First-principles data

[HSE06] AlN, Ni_Al, charge +1, spin 1, about C3v symmetry, nucleus: N with 4 Al at 1.89 to 1.90 Å, 4.76 Å from the atom with the most spin, mean of 3 alike (remark: may be spin-contaminated): ¹⁴N HFC principal value Aii (lowest in magnitude) = 0.37 MHz, nitrogen-14 hyperfine interaction tensor eigenvalue with the middle absolute value = 0.38 MHz, largest-magnitude principal value of the ¹⁴N hyperfine tensor = -1.52 MHz, core polarisation term of the ¹⁴N isotropic HFCC = 0.66 MHz